Task: estimate the DFT-LDA result for CdO [Pm-3n].
Answer: computed min. direct gap 0.179 eV
Measurements on CdO (Fm-3m) find a smallest direct gap of 2.22 eV (polycrystal, optical, degenerate n-type, annealed at 800 C, Burstein-shifted, photocurrent spectroscopy).

Q: What does DFT (PBEsol) give for the BiYSe (1 0 0) surface [P4/nmm] (film thickness 4.2 Å)?
A: The computed min. direct gap is 1.025 eV.

Q: What does HISS give for Al3LaO6 [C2/c]?
A: The computed min. direct gap is 6.708 eV.

Q: What does HSE06 hybrid DFT give for the AlGa4N2P3 (11-20) surface [R3m] (film thickness 7.2 Å)?
A: The computed min. direct gap is 1.958 eV.